First-principles data

MnFe3 in Pm-3m was studied in PET-OMat-S (machine-learned potential), where its isotropic shear modulus μ (Hill approximation) equals 68.92 GPa, its Young's modulus E in the Hill approximation equals 142.4 GPa, its C11 equals 82.68 GPa, its C12 equals 34.91 GPa, its C44 equals 135.2 GPa and its νH equals 0.033.
C2SiTaTi2 in P-6m2, hexagonal was studied in r²SCAN, where its near-Fermi-level density of states (DOS, window half-width ≈ 0.4 eV) equals 0.354 states/eV per atom.